Computed values

Task: estimate the rev-vdW-DF2 result for a sheet of WSe2 (two layers, parallel, Se over W).
Answer: E_vac − E_CBM 3.9 eV